Calculated properties

DFT (PBEsol) predicts that the band of the Si-H stretch of SiH bonded to Si (one mode per cell) at the reacting site after the step SiH3* → SiH* + H2(g) (at two bonded surface atoms (Si-SiH3 and Si-H)) on otherwise H-covered Si(110) (1.3 nm² cell) (remark: not checked against measurements; the product may have lower forms; rough, from few k-points) has a sum of the two in-plane components of the infrared intensity per cell of 250 km/mol.
rev-vdW-DF2 gives the band of the antisymmetric N-H stretch of weakly hydrogen-bonded NH2 bonded to Si (4 modes per cell) at the reacting site before the step N-H* + SiMe3(NMe2) → N-SiMe2(NMe2)* + CH4 on β-Si₃N₄(0001) with 6.0 NH₂/nm² and 6.0 NH/nm² (slab model with a cell area of 1.5 nm²) (remark: not checked against measurements) an infrared intensity I_⊥ (per cell, field perpendicular to the surface plane) of 15 km/mol.
r2SCAN+rVV10 gives the band of the O-H stretch of OH bonded to Hf (the lower in wavenumber of 2 such; one mode per cell) at the reacting site after the step Hf-O-H* + SiCl4 → Hf-O-SiCl3* + HCl (earlier: HfCl4 binds at O-H and loses Cl as HCl, then H2O replaces the grafted group's Cl with OH, releasing HCl (three times)) on Q³ α-cristobalite SiO₂(101) surface (4.9 SiOH nm⁻²) (slab model with a cell area of 1.6 nm²) (remark: not checked against measurements; the product may have lower forms) an infrared intensity I_⊥ (per cell, field perpendicular to the surface plane) of 17 km/mol.